{"compound": "Ba2ZnGe2OS6", "space_group": "P-421m", "method": "an optimally tuned hybrid (PBE-based, with a spin-orbit correction)", "calculated difference between the minimum direct gap and the fundamental gap with the optimally tuned hybrid functional [eV]": 0.00}